Calculated properties

[PBEsol] tetragonal Pd-Ni-Au compound Pd9Ni2Au in P4/mmm, no. 123, neutral Au vacancy (VAu), 48-atom cell, from the pure elements: E_f = 1.6 eV
[LAK] KCa2O6I in R3, neutral Ca-on-I antisite, 40-atom cell, from the pure elements (remark: doubtful: it includes the strain energy of another functional's geometry): E_f = 2.9 eV
[HSE06] tetragonal Fe-Al compound Fe8Al in I4/mmm, no. 139, neutral Al antisite on the Fe site (AlFe) (next to 2 Al and 12 Fe), 27-atom cell, Al-rich (remark: doubtful: it includes the strain energy of another functional's geometry): E_f = -0.4 eV
[r2SCAN-L] orthorhombic ordered Mg0.5Hg0.5Se in Pmn21, no. 31, neutral Mg vacancy (VMg), 32-atom cell, from the pure elements (remark: doubtful: it includes the strain energy of another functional's geometry): E_f = 4.7 eV
[PBEsol] Pt5SnP in P4/mmm, neutral Pt vacancy (12-fold site), 28-atom cell, from the pure elements: E_f = 0.2 eV
[MACE-MPA-0+D3(BJ) (machine-learned potential)] MgHg4Zn3S8 in P3m1, neutral S vacancy (site 2 of 8), 48-atom cell, from the pure elements: E_f = 2.7 eV
[SevenNet-0 (machine-learned potential)] hexagonal barium molybdenum telluride BaMo6Te6 in P-6, no. 174, neutral Te vacancy (VTe) (site 1 of 2), 26-atom cell, from the pure elements: E_f = 2.2 eV
[PBEsol] monoclinic Ag-Zn-Al compound Ag2Zn3Al2 in C2/m, no. 12, neutral Zn antisite on the Ag site (ZnAg), 28-atom cell, from the pure elements: E_f = 0.2 eV
[HSE06] Ti2Pt9Ge in P4/mmm, neutral Pt vacancy (site 3 of 4), 24-atom cell, from the pure elements (remark: doubtful: it includes the strain energy of another functional's geometry): E_f = 2.2 eV
[PBEsol] monoclinic indium gallium aluminum arsenide InGa3Al4As8 in Pm, no. 6, neutral As antisite on the Ga site (AsGa) (site 2 of 3), 32-atom cell, from the pure elements: E_f = 1.8 eV
[vdW-DF3-opt2] TaNbW6 in Cmmm, neutral C interstitial, 32-atom cell, from the pure elements (remark: doubtful: it includes the strain energy of another functional's geometry): E_f = 1.1 eV
[PET-OMat-S (machine-learned potential)] Ca3ZnAl3Sn2 in P31m, neutral Al vacancy, 27-atom cell, from the pure elements: E_f = 0.9 eV
[PET-OMat-S (machine-learned potential)] tetragonal Ca-Pd-Zn compound CaPd2Zn2 in I4/mmm, no. 139, neutral Zn vacancy (VZn) (4-fold site), 30-atom cell, from the pure elements: E_f = 1.1 eV
[PET-OMat-S (machine-learned potential)] Ba3SnN in Pm-3m, neutral N vacancy, 40-atom cell, from the pure elements: E_f = -0.5 eV
[PET-OMAD-S (machine-learned potential)] orthorhombic InGa7P2As6 in Cmm2, no. 35, neutral As antisite on the Ga site (AsGa) (site 1 of 5), 32-atom cell, from the pure elements: E_f = 1.8 eV
[BEEF-vdW] MnFe4Co2Ni in I4/mmm, neutral Mn-on-Ni antisite, 32-atom cell, from the pure elements (remark: doubtful: it includes the strain energy of another functional's geometry): E_f = 0.4 eV
[r²SCAN] tetragonal V-Pd-Bi compound V2Pd9Bi in P4/mmm, no. 123, neutral Pd vacancy (Vac_Pd) (site 3 of 4), 24-atom cell, from the pure elements (remark: doubtful: it includes the strain energy of another functional's geometry): E_f = 1.4 eV
[HSE06] InGaNAs in Pmm2, neutral N vacancy, 32-atom cell, from the pure elements (remark: doubtful: it includes the strain energy of another functional's geometry): E_f = 0.5 eV
[r²SCAN] tetragonal titanium nickel arsenide Ti3Ni4As4 in I-42m, no. 121, neutral He in an interstitial position (He_i), 33-atom cell, from the pure elements: E_f = 0.9 eV
[HSE06] orthorhombic hafnium titanium nitride HfTi2N4 in Cmcm, no. 63, neutral Ti vacancy (VTi), 42-atom cell, from the pure elements (remark: doubtful: it includes the strain energy of another functional's geometry): E_f = 10.6 eV
[HSE06] Hf4ZrC2N3 in I4mm, neutral Zr vacancy, 50-atom cell, from the pure elements (remark: doubtful: it includes the strain energy of another functional's geometry): E_f = 6.8 eV
[AM05] tetragonal barium cadmium hydride Ba2CdH6 in I4/mmm, no. 139, neutral Cd antisite on the Ba site (CdBa), 36-atom cell, from the pure elements (remark: doubtful: it includes the strain energy of another functional's geometry): E_f = 2.6 eV
[r2SCAN+rVV10] rhombohedral Pd-Sn compound Pd5Sn in R32, no. 155, neutral Sn antisite on the Pd site (SnPd) (next to 10 Pd and 2 Sn), 24-atom cell, Sn-rich: E_f = -1.2 eV
[PBEsol] tetragonal GaAlAsSb in P-4m2, no. 115, neutral Sb antisite on the Al site (SbAl) (next to 4 As), 32-atom cell, from the pure elements: E_f = 2.2 eV